Task: estimate the r2SCAN result for FeMn₃As₄ (No. 10).
Answer: log moment slope with log volume 0.80 and hydrostatic bulk modulus 81.9 GPa

Q: What does r2SCAN give for IrCo₂Fe (No. 123)?
A: The permittivity at 633 nm (ε1) is -3.9 and the permittivity at 633 nm (ε2) is 22.

Task: estimate the r2SCAN result for Sn₃Ti₅N (No. 193).
Answer: theoretical band gap with spin-orbit coupling 0.00 eV

Q: What does r2SCAN give for Sn₂PdLa₆ (No. 189)?
A: The log moment slope with log volume is 2.17 and the hydrostatic bulk modulus is 45.5 GPa.

Q: What does r²SCAN+rVV10 give for YTlCs₂Cl₆ (No. 14)?
A: The mean Bader charge (Cs) is 0.88 e, the mean Bader charge (Tl) is 0.75 e, the mean Bader charge (Y) is 2.17 e and the mean Bader charge (Cl) is -0.78 e.

Task: estimate the r²SCAN+rVV10 result for PuCu₂K₂Te₄ (No. 12).
Answer: band centre from the Fermi level (filled shells, Pu 5f) -1.34 eV, electrons per atom (filled shells, Te 5s) 1.7, band centre from the Fermi level (filled shells, Te 5s) -10.89 eV, electrons per atom (filled shells, Te 5p) 4.7 and band centre from the Fermi level (filled shells, Te 5p) -2.44 eV

Task: estimate the r2SCAN result for K4V(CN)6 (P21/c).
Answer: distance to the next valence band of its spin 0.00 eV and distance to the valence top of the other spin 0.01 eV

Task: estimate the r2SCAN result for Cr₈GaZn₃S₁₆ (No. 160).
Answer: log moment slope with log volume 0.56 and hydrostatic bulk modulus 91.4 GPa